DFT results

## pristine aluminum (111) substrate, surface Al atom (bonded to 12 Al; 2.3 Å below the surface's top heavy atom; one of 16 alike)
r2SCAN+rVV10 results
min. Al-Al bond distance: 2.80 angstrom
maximum Al–Al bond length: 2.83 angstrom